{"compound": "C40 TaSi2(0001) surface", "space_group": "No. 180", "system": "13.1 Å slab", "expt.": "TaSi2 (P6222): work function = 4.71 eV (298 K)", "method": "vdW-DF-cx", "work function [eV]": 4.3}
{"compound": "CuAsN2(110) surface", "space_group": "No. 122", "system": "8.0 Å slab", "method": "LDA", "work function [eV]": 5.4}
{"compound": "MnFeNi(11-20) surface", "space_group": "No. 156", "system": "4.9 Å slab", "method": "PBEsol", "remark": "doubtful", "work function [eV]": 4.6}
{"compound": "PtPd3Ni2Si3", "space_group": "Amm2", "system": "(010) surface, 21.1 Å film", "method": "LDA", "work function [eV]": 4.8}
{"compound": "TaNb2N3(010) surface", "space_group": "No. 38", "system": "7.4 Å slab", "method": "PBE", "work function [eV]": 4.2}
{"compound": "1T-TiSe2", "space_group": "No. 164", "system": "isolated sheet, 3-layer", "method": "LDA", "work function [eV]": 5.6}
{"compound": "Ta", "system": "thin (001)-oriented layer, approximately 10 Å thick, with Ti on the outermost Ta sites", "method": "PBEsol", "work function [eV]": 3.3}
{"compound": "TaGe2", "system": "thin (0001)-oriented layer, approximately 9 Å thick, with Si on the outermost Ge sites", "method": "r2SCAN", "work function [eV]": 4.5}
{"compound": "hR3-CaSi2(10-11) surface", "system": "16.1 Å slab", "method": "revPBE", "work function [eV]": 3.6}
{"compound": "YAs", "system": "thin (001)-oriented layer, approximately 12 Å thick, with La on the outermost Y sites", "method": "HSE06", "remark": "doubtful: the step to a band edge, which was taken from another method's bands, may not hold here", "work function [eV]": 3.3}
{"compound": "NbAs2(100) surface", "space_group": "No. 12", "system": "8.2 Å slab", "method": "PBEsol", "work function [eV]": 4.6}
{"compound": "WSeTe", "system": "Nb substituting for W in a sheet, 1 in 12", "method": "WC", "work function [eV]": 5.2}
{"compound": "CrMnTe2(11-20) surface", "space_group": "No. 164", "system": "8.4 Å slab", "method": "LDA", "work function [eV]": 4.4}
{"compound": "ScAg", "system": "(110) film, about 10 Å thick, with Zn for the outermost Sc", "method": "rev-vdW-DF2", "work function [eV]": 4.3}
{"compound": "Sc4COCl4", "system": "neutral C antisite on the Cl site (site 1 of 2) in a sheet, 20 atoms per supercell", "method": "r2SCAN", "remark": "doubtful", "work function [eV]": 4.7}
{"compound": "Si3CSn2", "space_group": "Imm2", "system": "(010) surface, 11.8 Å film", "method": "r2SCAN", "work function [eV]": 4.4}
{"compound": "AgAl5(100) surface", "space_group": "No. 12", "system": "21.0 Å slab", "method": "PBEsol", "work function [eV]": 4.1}
{"compound": "RuCoGeSi(100) surface", "space_group": "No. 4", "system": "9.3 Å slab", "method": "PBE", "work function [eV]": 4.4}
{"compound": "Cr2Tl(100) surface", "space_group": "No. 139", "system": "7.6 Å slab", "method": "r2SCAN", "remark": "doubtful", "work function [eV]": 4.0}
{"compound": "Hf2Pd(100) surface", "space_group": "No. 139", "system": "9.8 Å slab", "method": "r2SCAN+D3(BJ)", "work function [eV]": 3.7}
{"compound": "hcp Ag(0001) surface", "space_group": "No. 194", "system": "9.5 Å slab", "expt.": "Ag (phase not stated): work function = 4.3 eV (average of many determinations)", "method": "r2SCAN", "remark": "doubtful: the k-mesh, or the interpolation on it, may be too coarse", "work function [eV]": 4.4}
{"compound": "SnSb2Se2Te2", "space_group": "No. 160", "system": "isolated sheet, 2-layer", "method": "LDA", "remark": "doubtful", "work function [eV]": 4.5}
{"compound": "Ni2In3(0001) surface", "space_group": "No. 164", "system": "15.8 Å slab", "method": "r2SCAN", "work function [eV]": 4.3}
{"compound": "Pb3S2Se(11-20) surface", "space_group": "No. 164", "system": "6.3 Å slab", "method": "LAK", "work function [eV]": 4.3}